First-principles data

crystal & space group & case & functional & remark & result & observed \\
\hline
AgRh2O4 & R-3m & - & r2SCAN+rVV10 & - & bulk elastic modulus 108 GPa & - \\
Mg3ZnO4 & I4/mmm & - & r2SCAN+rVV10 & - & net magnetic moment μ 0.00 Bohr magnetons per atom & - \\
MgAl2SiN4 & Pc & (010) surface & r²SCAN & on (010), C next to Al, H to N & final-state energy for CH4 dissociation onto adjacent sites (r2SCAN) -1.37 eV & - \\
Ba3InAs3 & Pnma & - & r2SCAN+rVV10 & - & shear modulus of elasticity 20 GPa; tensile modulus 50 GPa & - \\
MnFeCo2 & Fm-3m & - & r²SCAN & - & bulk elastic modulus 200 GPa & - \\
Mn15FeV4N20 & P-4 & neutral N vacancy & r²SCAN & - & change in net magnetic moment per vacancy 1.01 μ_B & - \\
Sc8B8N3Cl & P-3m1 & - & r²SCAN & - & average volume per atom 11.6 Å³ per atom & - \\
Cs3IrSn12 & Fm-3 & - & r2SCAN+rVV10 & - & E_f -0.14 eV/atom & - \\
Hf3B4N & P63/mmc & - & r²SCAN & - & net magnetic moment μ 0.00 Bohr magnetons per atom & - \\
CaGa4(OH)2S4 & P-3m1 & - & HSE06+D3 & - & net magnetic moment μ 0.00 Bohr magnetons per atom & - \\
(111) NiCuZn2 surface & Fm-3m & ISPIN = 1 & r²SCAN & - & E_vac − EF 4.48 eV & - \\
RbSc(CO3)2 & R-3 & - & r²SCAN & - & mass density 3.07 g/cm^3; decomposition energy (negative if stable) -99 meV/atom; cohesive energy 5.97 eV/atom & - \\
Ba2TiSnO6 & Fm-3m & - & r²SCAN & - & mass density 6.65 g/cm^3; decomposition energy (negative if stable) -2 meV/atom; cohesive energy 5.84 eV/atom & - \\
(10-12) TiWN2 surface & P-6m2 & - & r²SCAN & - & surface energy σ 2.87 J m-2 & - \\
Li2MgBr4 & Fmmm & - & r2SCAN+rVV10 & - & shear modulus of elasticity 19 GPa; tensile modulus 47 GPa & - \\
Y3PdSn3 & C2/m & - & r²SCAN & - & average formation energy E_f for a vacancy set 1.66 eV & - \\
BaInGeF & P4/nmm & - & r2SCAN+rVV10 & - & E_f -1.87 eV/atom & - \\
Ta4Si2C3 & P-3m1 & - & r²SCAN & - & average volume per atom 12.8 Å³ per atom & - \\
CsNd2CuSe4 & P2/m & - & HSE06 & - & E_f -1.69 eV/atom & - \\
(0001) Y4Si9 surface & P-6 & - & r2SCAN+rVV10 & - & surface energy σ 0.79 J m-2 & - \\
Mg3MoN4 & I-43m & - & HSE06 & - & computed E_gap with SO coupling 2.01 eV; decomposition energy (negative if stable) 115 meV/atom & - \\
KIn4 & I4/mmm & - & r²SCAN & - & net magnetic moment μ 0.00 Bohr magnetons per atom & - \\
β-NaFeO2-type MgSiN2 & - & - & r²SCAN & - & mass density 3.15 g/cm^3; cohesive energy 5.36 eV/atom & density = 3.12 g/cm³ (X-ray density, X-ray powder diffraction) \\
Ca3CdO4 & P4/mmm & O vacancy & the study of a defect in HSE06 (with r2SCAN+rVV10's lattice and size correction) & - & depth of the defect donor level from the conduction band edge (HSE06 hybrid functional) 1.19 eV; ΔE between deepest V_anion level and nearest band edge (HSE06) 1.53 eV & - \\
SnS & P213 & interstitial H & r2SCAN+rVV10, against HSE06's band edges & - & defect donor level below the conduction band edge 0.96 eV; acceptor charge transition level referenced to the VBM 1.15 eV; depth of the deepest CTL from the closest band edge 0.96 eV; H⁺ interstitial formation energy at the valence band edge 0.46 eV & - \\
K9Ni5Sn5O19 & P1 & - & r2SCAN+U & - & largest local moment 1.71 μ_B; μ_0M_s 0.00 T; FM stabilisation energy against the most favourable competing order -1 meV per magnetic atom & - \\
Sr3Te2Br2 & R-3m & Rb-on-Sr substitution & the study of a defect (r2SCAN+rVV10, along one configuration coordinate) & - & acceptor-related photoluminescence bandwidth (room temperature) 0.30 eV; Huang-Rhys factor of the defect 19.3 & - \\
TaPd6Al & P63/mmc & - & r²SCAN & - & E_f -0.57 eV/atom & - \\
La3Bi5O8I4Cl4 & Pmm2 & - & HSE06 & - & computed Eg 2.70 eV & - \\
ZrIrZn & Cmcm & - & LDA & - & computed Eg 0.00 eV & - \\
FeSi-type PdGa & - & - & r²SCAN & - & mass density 9.92 g/cm^3; cohesive energy 4.13 eV/atom; density of states at the Fermi level 0.264 per eV per atom & - \\
GdAg24AlRh6F48 & P1 & - & r²SCAN & - & E_f -1.68 eV/atom & - \\